DFT results

1. a-InGaZnO4 obtained at a quenching rate of 3 K ps⁻¹, O atom (bonded to 3 In and 1 Ga at 1.80 to 2.38 Å), quenched sample no. 3, free of defects: r2SCAN (remark: such values missed their lab check; a learned potential made the glass) C_Q (e²qQ/h) of ¹⁷O -3.24 MHz, electric field gradient asymmetry parameter 0.55